According to r2SCAN+D3(BJ), copper(II) fluoride [No. 64] has a net magnetization of 0.33 Bohr magnetons per atom.

At the HSE level, L12 CrPd3 [Pm-3m] (+2.25% shear strain between [110] and [001]) (remark: not the ground state) shows a net magnetization of 0.87 Bohr magnetons per atom.

According to optB88-vdW, Ni4Ag4Ge [No. 139] has a net magnetization of 0.07 Bohr magnetons per atom.

According to mBEEF, ScMn2Si2 [No. 139] has a net magnetization of 0.89 Bohr magnetons per atom.

At the r²SCAN level, Bi2CrAlO6 [No. 146] (in the Bi2CrGaO6 lattice) shows a net magnetization of 0.30 Bohr magnetons per atom.

According to HSE, NbMoSe2Te2 [No. 156] has a net magnetization of 0.15 Bohr magnetons per atom.

At the HISS level, NiFeS2 [No. 115] shows a net magnetization of 0.25 Bohr magnetons per atom.

According to r²SCAN, MnCo2In3 [No. 65] has a net magnetization of 1.03 Bohr magnetons per atom.